{"compound": "α-SnO", "system": "two-dimensional (2D) nanosheet, 2 layers thick", "method": "DFT-LDA", "EA [eV]": 3.75, "lab value": "SnO (P4/nmm): electron affinity 3.8 eV (printed film about 4 nm thick, UPS)"}